Computed values

layered hexagonal (held flat) AlN with Si on 6.25% of the cation sites and compensating vacancies on 2.08% of the cation sites (stress-free, one quasi-random Al44Si3N48 cell) was studied in DFT-PBEsol (remark: not checked against measurements), where its energy relative to the wurtzite phase equals 182.4 meV per formula unit.